Relaxed structures from a DFT study of B on Si's site next to Ga on Si's site in SiC (P63mc)

They can include metastable forms and reference structures, such as a clean host or a free molecule. Learned potentials proposed many of the starting structures, and made any amorphous part.

A periodic cell (BC200GaSi198), relaxed in HSE06:
400
Lattice="15.3638 0 0 -7.6819 13.3055 0 0 0 20.1123" pbc="T T T"
Si 9.217 0 0.001
Si 12.29 0 0.002
Si 4.608 2.656 0
Si 10.754 2.662 -0.001
Si 3.075 5.32 -0.001
Si 6.146 5.322 -0.002
Si 1.54 7.981 -0.001
Si 4.611 7.983 0
Si 7.685 7.986 -0.001
Si -6.124 10.637 0.042
Si -3.118 10.613 0.002
Si -0.014 10.638 0.007
Si 3.07 10.644 0.002
Si 6.15 10.644 0.007
Si 7.682 13.303 0.002
C 2.977 0.03 1.839
C 6.227 0.021 1.844
C -4.568 7.957 1.85
C 12.289 0 1.887
C -1.538 2.661 1.884
C 1.527 2.667 1.882
C 4.608 2.654 1.886
C 7.694 2.674 1.882
C 10.756 2.667 1.885
C -3.07 5.326 1.882
C 0.005 5.318 1.884
C 3.076 5.321 1.886
C 6.148 5.326 1.885
C 9.236 5.347 1.882
C -1.513 7.958 1.877
C 1.544 7.982 1.885
C 4.613 7.984 1.886
C 7.684 7.994 1.885
C -3.254 10.318 1.879
C -6.05 10.597 1.942
C -0.036 10.636 1.893
C 3.067 10.643 1.888
C 6.16 10.643 1.891
C 1.55 13.303 1.887
C 7.666 13.296 1.887
Si 0 1.769 2.515
Si 3.059 1.772 2.511
Si 6.151 1.773 2.514
Si 9.222 1.773 2.515
Si 12.291 1.774 2.515
Si -1.529 4.435 2.517
Si 1.54 4.434 2.515
Si 4.611 4.431 2.515
Si 10.76 4.442 2.517
Si 7.683 4.45 2.518
Si -3.041 7.107 2.524
Si 0.02 7.087 2.517
Si 3.079 7.096 2.515
Si 6.148 7.101 2.516
Si 9.211 7.142 2.529
Si -1.572 9.723 2.54
Si 1.524 9.755 2.517
Si 4.614 9.758 2.516
Si 7.716 9.766 2.528
Si -6.152 12.416 2.519
Si 0.008 12.421 2.513
Si 3.076 12.418 2.516
Si 6.14 12.418 2.516
B -4.646 9.988 2.617
Ga -3.098 12.475 2.554
C -4.621 9.788 4.285
C -0.003 1.777 4.407
C 3.072 1.769 4.405
C 6.146 1.769 4.406
C 9.219 1.775 4.406
C 12.29 1.777 4.406
C -1.536 4.439 4.406
C 1.538 4.434 4.407
C 4.611 4.433 4.406
C 7.684 4.439 4.406
C 10.756 4.441 4.405
C -3.068 7.104 4.403
C 0.003 7.095 4.408
C 3.075 7.096 4.407
C 6.147 7.098 4.407
C 9.218 7.108 4.404
C -1.54 9.754 4.417
C 1.534 9.756 4.408
C 4.607 9.758 4.407
C 7.676 9.759 4.413
C -6.151 12.428 4.409
C 0 12.418 4.407
C 3.072 12.419 4.408
C 6.142 12.421 4.409
C -3.077 12.413 4.512
Si -0.003 0.002 5.029
Si 9.217 0 5.028
Si 12.289 0.001 5.029
Si -1.537 2.663 5.028
Si 1.537 2.658 5.028
Si 4.608 2.656 5.026
Si 7.682 2.66 5.027
Si 10.754 2.664 5.027
Si -3.072 5.328 5.027
Si 0.003 5.321 5.03
Si 3.075 5.321 5.028
Si 6.145 5.323 5.028
Si 9.221 5.33 5.025
Si -4.607 8.022 4.982
Si -1.533 7.983 5.035
Si 1.539 7.983 5.03
Si 4.609 7.985 5.029
Si 7.679 7.991 5.032
Si -6.14 10.646 5.005
Si -3.09 10.636 5.025
Si -0.002 10.646 5.029
Si 3.071 10.645 5.028
Si 6.143 10.647 5.029
Si -4.614 13.3 5.05
Si -1.536 13.298 5.046
C -0.003 0.003 6.916
C 3.063 0.005 6.933
C 6.152 0.004 6.93
C 9.218 0.002 6.915
C 12.289 0.002 6.915
C -1.538 2.663 6.914
C 1.535 2.662 6.915
C 4.609 2.66 6.914
C 7.682 2.663 6.913
C 10.754 2.664 6.913
C -3.073 5.326 6.911
C 0.001 5.322 6.914
C 3.073 5.322 6.914
C 6.145 5.323 6.914
C 9.218 5.328 6.909
C -4.609 7.998 6.885
C -1.535 7.982 6.917
C 1.537 7.983 6.915
C 4.609 7.984 6.914
C 7.681 7.985 6.915
C -6.142 10.645 6.901
C -3.081 10.631 6.917
C -0.002 10.644 6.914
C 3.071 10.645 6.914
C 6.144 10.646 6.914
Si 4.608 0.887 7.547
Si 7.684 0.889 7.55
Si 10.754 0.889 7.543
Si 13.825 0.888 7.543
Si 0 3.548 7.543
Si 3.073 3.547 7.543
Si 6.145 3.548 7.542
Si 9.218 3.552 7.54
Si 12.29 3.551 7.541
Si -1.535 6.209 7.543
Si 1.537 6.209 7.543
Si 4.609 6.21 7.543
Si 7.681 6.212 7.541
Si 10.754 6.221 7.528
Si -3.075 8.869 7.543
Si 0 8.871 7.544
Si 3.073 8.872 7.543
Si 6.145 8.873 7.543
Si 9.22 8.875 7.533
Si -4.611 11.53 7.543
Si -1.542 11.529 7.541
Si 1.534 11.533 7.543
Si 4.608 11.533 7.543
Si 7.683 11.532 7.536
Si 1.531 0.889 7.551
C 1.532 0.889 9.441
C 4.608 0.888 9.439
C 7.684 0.889 9.44
C 10.754 0.889 9.435
C 13.826 0.888 9.435
C -0.001 3.549 9.435
C 3.072 3.548 9.435
C 6.145 3.549 9.434
C 9.218 3.551 9.432
C 12.29 3.55 9.433
C -1.536 6.209 9.434
C 1.536 6.21 9.435
C 4.609 6.21 9.434
C 7.681 6.21 9.433
C 10.754 6.215 9.424
C -3.074 8.867 9.435
C 0 8.871 9.435
C 3.073 8.871 9.435
C 6.145 8.871 9.434
C 9.219 8.871 9.428
C -4.611 11.531 9.436
C -1.539 11.53 9.434
C 1.535 11.532 9.435
C 4.608 11.533 9.435
C 7.682 11.532 9.431
Si 3.071 0 10.056
Si 6.145 0 10.056
Si 9.218 0.001 10.058
Si 12.29 0.001 10.056
Si 15.362 0 10.056
Si -1.538 2.662 10.055
Si 1.535 2.662 10.058
Si 4.609 2.661 10.057
Si 7.682 2.663 10.057
Si 10.754 2.663 10.054
Si -3.075 5.325 10.051
Si 0 5.322 10.055
Si 3.073 5.322 10.055
Si 6.145 5.323 10.055
Si 9.219 5.325 10.051
Si -4.61 7.985 10.053
Si -1.537 7.983 10.055
Si 1.536 7.984 10.056
Si 4.609 7.984 10.056
Si 7.682 7.985 10.052
Si -6.146 10.645 10.053
Si -3.075 10.643 10.054
Si -0.001 10.645 10.055
Si 3.072 10.645 10.056
Si 6.145 10.646 10.054
C 3.072 0 11.942
C 6.145 0 11.942
C 9.218 0 11.944
C 12.29 0 11.942
C 15.362 -0.001 11.942
C -1.537 2.661 11.941
C 1.536 2.662 11.943
C 4.609 2.662 11.943
C 7.682 2.662 11.943
C 10.754 2.662 11.941
C -3.074 5.323 11.938
C 0 5.322 11.941
C 3.073 5.323 11.942
C 6.145 5.323 11.941
C 9.218 5.323 11.938
C -4.611 7.984 11.94
C -1.536 7.983 11.941
C 1.537 7.984 11.942
C 4.609 7.984 11.942
C 7.681 7.984 11.939
C -3.074 10.644 11.941
C -0.001 10.645 11.942
C 3.072 10.644 11.943
C 6.145 10.645 11.941
C 9.217 10.644 11.94
Si -0.001 1.774 12.57
Si 3.072 1.774 12.57
Si 6.145 1.773 12.571
Si 9.218 1.774 12.57
Si 12.29 1.774 12.57
Si -1.537 4.436 12.568
Si 1.536 4.436 12.57
Si 4.609 4.435 12.57
Si 7.682 4.436 12.568
Si 10.754 4.436 12.568
Si -3.074 7.097 12.567
Si 0.001 7.096 12.568
Si 3.073 7.097 12.57
Si 6.145 7.097 12.569
Si 9.217 7.097 12.567
Si -4.611 9.758 12.568
Si -1.537 9.758 12.569
Si 1.535 9.758 12.571
Si 4.609 9.758 12.571
Si 7.681 9.758 12.569
Si -6.147 12.418 12.57
Si -3.074 12.419 12.57
Si -0.001 12.418 12.571
Si 3.072 12.418 12.571
Si 6.144 12.418 12.571
C -0.001 1.773 14.462
C 3.072 1.774 14.462
C 6.145 1.772 14.464
C 9.218 1.774 14.462
C 12.29 1.774 14.462
C -1.537 4.435 14.46
C 1.537 4.436 14.46
C 4.609 4.435 14.462
C 7.682 4.436 14.46
C 10.754 4.435 14.46
C -3.073 7.096 14.459
C 0.002 7.095 14.459
C 3.073 7.096 14.462
C 6.145 7.096 14.462
C 9.217 7.096 14.459
C -4.611 9.758 14.46
C -1.537 9.757 14.461
C 1.535 9.758 14.465
C 4.609 9.758 14.465
C 7.68 9.757 14.462
C -6.147 12.418 14.461
C -3.074 12.419 14.461
C -0.001 12.418 14.464
C 3.073 12.418 14.462
C 6.144 12.417 14.462
Si 3.072 0 15.083
Si 9.219 -0.001 15.083
Si 12.29 -0.001 15.084
Si -1.537 2.66 15.082
Si 1.536 2.662 15.081
Si 4.609 2.66 15.084
Si 7.682 2.662 15.082
Si 10.754 2.661 15.082
Si -3.073 5.322 15.079
Si 0.001 5.322 15.08
Si 3.073 5.322 15.083
Si 6.145 5.322 15.083
Si 9.218 5.323 15.081
Si -1.534 7.982 15.076
Si 1.537 7.983 15.083
Si 4.609 7.984 15.084
Si 7.681 7.984 15.083
Si 10.753 7.983 15.077
Si -3.074 10.645 15.08
Si -0.002 10.645 15.086
Si 3.072 10.645 15.086
Si 6.146 10.645 15.087
Si 9.217 10.645 15.082
Si -1.538 13.303 15.087
Si 7.68 13.303 15.084
C 3.07 -0.001 16.968
C 12.29 -0.001 16.97
C -1.537 2.66 16.968
C 1.536 2.662 16.965
C 4.609 2.66 16.969
C 7.682 2.662 16.967
C 10.754 2.661 16.969
C -3.072 5.321 16.967
C 0.001 5.321 16.967
C 3.074 5.321 16.969
C 6.146 5.322 16.97
C 9.218 5.323 16.968
C -1.532 7.98 16.961
C 1.538 7.982 16.969
C 4.61 7.983 16.971
C 7.682 7.984 16.97
C 10.753 7.982 16.963
C -3.077 10.643 16.965
C -0.005 10.644 16.976
C 3.071 10.644 16.973
C 6.147 10.645 16.975
C 9.217 10.644 16.967
C -1.538 13.301 16.975
C 1.537 13.303 16.968
C 7.679 13.301 16.97
Si 1.53 0.888 17.592
Si 4.607 0.885 17.601
Si 7.684 0.887 17.593
Si 10.754 0.886 17.598
Si 13.827 0.885 17.598
Si 0 3.547 17.595
Si 3.072 3.546 17.598
Si 6.145 3.547 17.598
Si 9.218 3.548 17.596
Si 12.291 3.547 17.596
Si -1.534 6.207 17.592
Si 1.538 6.208 17.597
Si 4.609 6.209 17.598
Si 7.681 6.21 17.597
Si 10.756 6.21 17.59
Si -3.068 8.866 17.576
Si 0.002 8.869 17.596
Si 3.073 8.87 17.599
Si 6.146 8.871 17.6
Si 9.218 8.874 17.596
Si -4.614 11.53 17.597
Si -1.546 11.525 17.61
Si 1.533 11.531 17.602
Si 4.609 11.531 17.602
Si 7.686 11.528 17.61
C 1.524 0.892 19.473
C 4.606 0.884 19.491
C 7.687 0.888 19.476
C 10.754 0.887 19.49
C 13.825 0.885 19.49
C -0.001 3.548 19.487
C 3.072 3.546 19.49
C 6.145 3.548 19.49
C 12.291 3.549 19.489
C 9.22 3.553 19.49
C -1.533 6.205 19.485
C 1.538 6.208 19.49
C 4.61 6.209 19.491
C 7.683 6.212 19.49
C 10.758 6.209 19.488
C -3.065 8.851 19.459
C 0.002 8.867 19.489
C 3.074 8.87 19.491
C 6.148 8.871 19.492
C 9.222 8.874 19.49
C -4.617 11.532 19.486
C -1.561 11.515 19.516
C 1.527 11.529 19.496
C 4.609 11.53 19.495
C 7.694 11.523 19.51
Si 3.056 0.006 20.103
Si 6.15 0.001 20.107
Si -1.535 2.66 20.11
Si 1.534 2.659 20.107
Si 7.682 2.66 20.107
Si -3.069 5.324 20.108
Si 0.004 5.319 20.109
Si 9.219 5.329 20.108
Si -4.601 8.001 20.086
Si -1.529 7.976 20.102

A periodic cell (BC200GaSi198, charge -1, net moment 1 μB), relaxed in HSE06:
400
Lattice="15.3638 0 0 -7.6819 13.3055 0 0 0 20.1123" pbc="T T T"
Si 6.154 0.004 0
Si 9.219 0.003 0.001
Si 12.292 0.001 0.002
Si -1.537 2.663 0
Si 4.609 2.656 0.002
Si 7.685 2.663 -0.002
Si 10.755 2.665 0.001
Si -3.075 5.331 0.004
Si -0.001 5.324 -0.001
Si 3.073 5.321 0
Si 6.147 5.322 0.001
Si 9.221 5.332 0.004
Si -4.61 8.007 0.033
Si -1.539 7.985 0
Si 1.535 7.984 0.001
Si 4.611 7.984 0.001
Si 7.686 7.987 0.004
Si -6.126 10.634 0.047
Si -3.106 10.627 0.017
Si -0.012 10.644 0.008
Si 3.071 10.646 0.003
Si 6.152 10.645 0.007
Si -7.681 13.302 0.004
C 2.981 0.033 1.84
C 6.228 0.029 1.847
C 9.237 0 1.886
C 12.293 0 1.887
C -1.537 2.664 1.886
C 1.528 2.67 1.883
C 4.608 2.655 1.886
C 7.692 2.675 1.884
C 10.758 2.668 1.886
C -3.077 5.34 1.888
C 0 5.323 1.885
C 3.074 5.322 1.886
C 6.146 5.324 1.886
C 9.228 5.345 1.888
C -1.529 7.97 1.883
C 1.538 7.983 1.887
C 4.61 7.983 1.886
C 7.68 7.985 1.885
C -4.605 8.073 1.915
C -3.21 10.402 1.882
C -6.051 10.587 1.932
C -0.023 10.642 1.892
C 3.071 10.643 1.888
C 6.16 10.641 1.89
C 7.673 13.293 1.887
Si 0.001 1.765 2.512
Si 3.06 1.766 2.508
Si 6.155 1.769 2.509
Si 9.223 1.776 2.513
Si 12.292 1.775 2.513
Si -1.54 4.443 2.514
Si 1.535 4.436 2.514
Si 4.611 4.429 2.514
Si 7.689 4.449 2.515
Si 10.756 4.447 2.513
Si -3.09 7.134 2.515
Si 0.003 7.095 2.516
Si 3.075 7.097 2.514
Si 6.15 7.1 2.514
Si 9.234 7.141 2.517
Si -1.571 9.744 2.53
B -4.628 9.79 2.535
Si 1.526 9.758 2.516
Si 4.618 9.757 2.514
Si 7.727 9.76 2.515
Si -6.137 12.389 2.508
Ga -3.092 12.439 2.538
Si 0.008 12.427 2.509
Si 3.079 12.42 2.514
Si 6.147 12.415 2.513
C -4.611 9.761 4.287
C -0.001 1.773 4.405
C 3.072 1.768 4.404
C 6.147 1.768 4.405
C 9.22 1.775 4.406
C 12.291 1.775 4.406
C -1.537 4.437 4.406
C 1.537 4.434 4.406
C 4.61 4.432 4.406
C 7.683 4.436 4.406
C 10.755 4.438 4.406
C -3.071 7.099 4.406
C 0.001 7.095 4.408
C 3.073 7.095 4.407
C 6.145 7.096 4.407
C 9.217 7.1 4.405
C -1.537 9.755 4.413
C 1.535 9.757 4.408
C 4.609 9.757 4.407
C 7.681 9.755 4.407
C -6.145 12.42 4.405
C 0.001 12.418 4.406
C 3.074 12.418 4.407
C 6.145 12.418 4.407
C -3.073 12.409 4.511
Si 9.217 -0.001 5.026
Si 12.293 -0.001 5.026
Si -1.535 2.661 5.024
Si 1.538 2.655 5.024
Si 4.609 2.653 5.022
Si 7.68 2.659 5.024
Si 10.755 2.664 5.025
Si -3.073 5.33 5.023
Si 0 5.321 5.026
Si 3.074 5.32 5.025
Si 6.146 5.322 5.025
Si 9.219 5.33 5.022
Si -4.609 8.018 4.986
Si -1.539 7.984 5.027
Si 1.536 7.983 5.026
Si 4.61 7.983 5.025
Si 7.684 7.987 5.024
Si -6.121 10.632 4.986
Si -3.101 10.629 5.01
Si -0.005 10.645 5.024
Si 3.073 10.644 5.025
Si 6.151 10.642 5.022
Si -7.676 13.301 5.022
Si -4.61 13.294 5.04
Si -1.54 13.295 5.04
C -0.001 0 6.913
C 3.065 0.003 6.93
C 6.153 0.003 6.929
C 9.219 0.001 6.915
C 12.291 0 6.914
C -1.537 2.661 6.913
C 1.536 2.66 6.914
C 4.609 2.659 6.913
C 7.683 2.661 6.914
C 10.755 2.662 6.913
C -3.073 5.323 6.911
C 0 5.321 6.914
C 3.073 5.321 6.913
C 6.145 5.321 6.913
C 9.218 5.324 6.911
C -4.609 7.99 6.894
C -1.536 7.981 6.916
C 1.537 7.983 6.914
C 4.609 7.983 6.914
C 7.681 7.983 6.913
C -6.14 10.641 6.895
C -3.08 10.629 6.914
C -0.001 10.644 6.914
C 3.073 10.644 6.913
C 6.146 10.644 6.912
Si 1.534 0.886 7.546
Si 4.608 0.884 7.543
Si 7.684 0.887 7.547
Si 10.755 0.887 7.54
Si 13.829 0.886 7.539
Si 0 3.547 7.54
Si 3.073 3.546 7.54
Si 6.145 3.546 7.539
Si 9.218 3.55 7.539
Si 12.291 3.55 7.539
Si -1.537 6.21 7.54
Si 1.537 6.209 7.541
Si 4.61 6.209 7.54
Si 7.682 6.211 7.539
Si 10.754 6.218 7.529
Si -3.077 8.867 7.54
Si -0.002 8.87 7.54
Si 3.073 8.87 7.54
Si 6.147 8.871 7.539
Si 9.222 8.873 7.53
Si -4.61 11.526 7.536
Si -1.544 11.527 7.536
Si 1.535 11.531 7.54
Si 4.611 11.531 7.539
Si 7.689 11.528 7.53
C 1.533 0.889 9.439
C 4.609 0.887 9.437
C 7.684 0.888 9.439
C 10.755 0.888 9.434
C 13.827 0.887 9.433
C 0 3.548 9.434
C 3.073 3.548 9.434
C 6.145 3.548 9.434
C 9.218 3.549 9.433
C 12.291 3.549 9.433
C -1.536 6.208 9.434
C 1.536 6.209 9.434
C 4.609 6.209 9.434
C 7.681 6.209 9.433
C 10.754 6.211 9.427
C -3.073 8.866 9.436
C 0 8.87 9.434
C 3.073 8.87 9.434
C 6.145 8.87 9.433
C 9.219 8.87 9.429
C -4.61 11.53 9.434
C -1.538 11.529 9.433
C 1.536 11.532 9.434
C 4.609 11.532 9.433
C 7.684 11.53 9.428
Si 6.145 -0.001 10.053
Si 9.219 0 10.056
Si 12.291 0 10.054
Si -1.537 2.661 10.053
Si 1.536 2.661 10.056
Si 4.609 2.66 10.055
Si 7.682 2.662 10.056
Si 10.755 2.662 10.053
Si -3.074 5.324 10.051
Si -0.001 5.322 10.054
Si 3.073 5.322 10.054
Si 6.146 5.322 10.053
Si 9.219 5.324 10.051
Si -4.61 7.983 10.052
Si -1.538 7.983 10.054
Si 1.536 7.984 10.054
Si 4.61 7.984 10.054
Si 7.683 7.984 10.051
Si -6.145 10.643 10.051
Si -3.074 10.642 10.052
Si -0.002 10.645 10.053
Si 3.073 10.645 10.054
Si 6.147 10.645 10.051
Si -7.683 13.304 10.053
Si -4.61 13.304 10.053
C 3.072 0 11.941
C 6.146 0 11.941
C 9.219 0 11.943
C 12.291 0 11.941
C 15.363 -0.001 11.941
C -1.537 2.661 11.941
C 1.536 2.662 11.942
C 4.609 2.662 11.942
C 7.682 2.662 11.943
C 10.754 2.662 11.941
C -3.074 5.323 11.939
C 0 5.323 11.941
C 3.073 5.323 11.941
C 6.145 5.323 11.941
C 9.218 5.323 11.939
C -4.61 7.983 11.94
C -1.536 7.983 11.942
C 1.536 7.984 11.942
C 4.609 7.984 11.941
C 7.682 7.984 11.939
C -6.147 10.644 11.94
C -3.073 10.644 11.941
C 0 10.645 11.941
C 3.073 10.644 11.942
C 6.145 10.645 11.94
Si -0.001 1.773 12.57
Si 3.073 1.774 12.57
Si 6.145 1.774 12.571
Si 9.218 1.775 12.57
Si 12.291 1.774 12.57
Si -1.538 4.436 12.569
Si 1.536 4.436 12.57
Si 4.609 4.435 12.57
Si 7.682 4.437 12.57
Si 10.754 4.436 12.569
Si -3.074 7.097 12.569
Si 0 7.097 12.57
Si 3.073 7.097 12.57
Si 6.146 7.097 12.57
Si 9.218 7.097 12.569
Si -4.61 9.758 12.569
Si -1.537 9.758 12.57
Si 1.536 9.758 12.571
Si 4.609 9.758 12.57
Si 7.682 9.758 12.57
Si -6.146 12.418 12.57
Si -3.073 12.418 12.57
Si -0.001 12.418 12.571
Si 3.073 12.418 12.571
Si 6.145 12.418 12.57
C -0.001 1.774 14.462
C 3.072 1.775 14.461
C 6.145 1.774 14.463
C 9.218 1.775 14.462
C 12.29 1.774 14.462
C -1.538 4.436 14.462
C 1.536 4.437 14.461
C 4.609 4.436 14.462
C 7.682 4.437 14.462
C 10.754 4.436 14.462
C -3.074 7.097 14.461
C 0 7.097 14.461
C 3.073 7.097 14.462
C 6.145 7.097 14.462
C 9.217 7.097 14.461
C -4.61 9.758 14.461
C -1.537 9.758 14.462
C 1.535 9.759 14.464
C 4.609 9.758 14.463
C 7.681 9.758 14.462
C -6.147 12.418 14.461
C -3.073 12.419 14.462
C 0 12.419 14.463
C 3.073 12.418 14.462
C 6.144 12.418 14.461
Si 3.072 0 15.085
Si 6.145 -0.001 15.087
Si 9.219 0 15.084
Si 12.291 0 15.085
Si -1.537 2.661 15.084
Si 1.536 2.662 15.082
Si 4.609 2.661 15.085
Si 7.682 2.663 15.083
Si 10.754 2.662 15.085
Si -3.074 5.324 15.085
Si 0 5.323 15.083
Si 3.073 5.323 15.084
Si 6.146 5.323 15.085
Si 9.219 5.324 15.086
Si -4.611 7.985 15.083
Si -1.537 7.984 15.083
Si 1.536 7.984 15.085
Si 4.609 7.984 15.085
Si 7.682 7.984 15.086
Si -6.146 10.645 15.085
Si -3.074 10.645 15.085
Si -0.002 10.646 15.088
Si 3.072 10.645 15.086
Si 6.146 10.645 15.087
Si 7.681 13.304 15.085
C 3.071 0.001 16.968
C 9.22 0 16.967
C 12.291 0 16.97
C -1.538 2.662 16.969
C 1.535 2.664 16.965
C 4.609 2.661 16.969
C 7.683 2.664 16.966
C 10.755 2.663 16.97
C -3.075 5.325 16.971
C -0.001 5.324 16.968
C 3.072 5.323 16.969
C 6.146 5.323 16.97
C 9.22 5.326 16.972
C -1.536 7.984 16.966
C 1.536 7.984 16.97
C 4.609 7.984 16.97
C 7.682 7.985 16.97
C 10.752 7.985 16.966
C -6.146 10.644 16.968
C -3.076 10.644 16.968
C -0.004 10.646 16.974
C 3.072 10.646 16.972
C 6.147 10.646 16.974
C -1.537 13.304 16.973
C 7.679 13.303 16.968
Si 1.531 0.889 17.594
Si 4.608 0.886 17.603
Si 7.685 0.889 17.595
Si 10.755 0.888 17.6
Si 13.828 0.887 17.601
Si -0.001 3.549 17.598
Si 3.072 3.548 17.599
Si 6.145 3.548 17.6
Si 9.219 3.552 17.6
Si 12.291 3.551 17.601
Si -1.537 6.211 17.599
Si 1.536 6.21 17.6
Si 4.609 6.21 17.6
Si 7.682 6.211 17.602
Si 10.754 6.217 17.607
Si -3.075 8.869 17.594
Si -0.001 8.871 17.601
Si 3.072 8.871 17.601
Si 6.146 8.871 17.602
Si 9.219 8.873 17.606
Si -4.613 11.531 17.604
Si -1.545 11.529 17.612
Si 1.533 11.532 17.603
Si 4.61 11.532 17.603
Si 7.687 11.529 17.611
C 1.524 0.894 19.472
C 4.607 0.886 19.49
C 7.69 0.892 19.476
C 10.757 0.889 19.49
C 13.827 0.887 19.491
C 3.072 3.548 19.49
C 6.145 3.548 19.49
C -0.002 3.551 19.488
C 9.22 3.555 19.491
C 12.291 3.553 19.492
C -1.536 6.21 19.489
C 1.537 6.21 19.491
C 4.609 6.21 19.491
C 7.681 6.211 19.491
C 10.755 6.223 19.501
C -3.074 8.86 19.476
C -0.001 8.871 19.491
C 3.072 8.871 19.492
C 6.146 8.871 19.492
C 9.219 8.872 19.492
C -4.616 11.533 19.487
C -1.553 11.524 19.508
C 1.531 11.531 19.495
C 4.61 11.531 19.494
C 7.693 11.525 19.505
Si 3.057 0.005 20.108
Si 1.533 2.66 20.109
